Calculated properties

r2SCAN on HSE06 geometries predicts that Cl on O's site next to a vacancy of O in monoclinic ZrO2 (P21/c) (charge +2, spin 1/2, on the O site with 3 Zr at a mean 2.09 Å and the O site with 3 Zr at a mean 2.09 Å, about C1 symmetry, nucleus: Zr with 5 O at 2.02 to 2.14 Å and 1 Cl at 2.43 Å, 3.61 Å from the atom with the most spin) (remark: not checked against measurements; the sign means little, as η is near 1) has a C$_Q$(⁹¹Zr) of 51.4 MHz.
hybrid DFT (HSE06) predicts that the ($\mathrm{v_{O}}$–$\mathrm{Y_{Hf}}$) defect complex in ordered Hf$_{0.5}$Zr$_{0.5}$O$_2$ (Pc) (polar orthorhombic phase, Hf and Zr in alternate (001) planes, charge 0, spin 1/2, on the O site with 2 Hf and 1 Zr at a mean 2.11 Å, about C1 symmetry, nucleus: Zr with 6 O at 2.03 to 2.22 Å, with the most spin) has a C$_Q$(⁹¹Zr) of -55.5 MHz, an electric field gradient asymmetry parameter of 0.22, a local spin population from Voronoi analysis of 0.274 electrons, a s-orbital spin population in the atom's PAW sphere of 0.027 electrons, a p-projected spin magnetization within the atom's PAW sphere of 0.006 electrons and an integrated d spin density inside the atomic PAW sphere of 0.105 electrons.